Simulation summary

crystal & space group & case & functional & remark & isotropic ⁹¹Zr HFCC [MHz] \\
\hline
ordered Hf$_{0.5}$Zr$_{0.5}$O$_2$ & Pc & tantalum–yttrium complex (Ta$_\text{Hf}$–Y$_\text{Zr}$), polar orthorhombic phase, Hf and Zr in alternate (001) planes, charge -1, spin 1/2, about C1 symmetry, nucleus: Zr with 7 O at 2.05 to 2.25 Å, 3.46 Å from the atom with the most spin & hybrid DFT (HSE06) & hardly checked against measurements for such a metal; the isotropic part is numerically unsure by about 3 MHz; the isotropic part lacks core polarization & -9.09 \\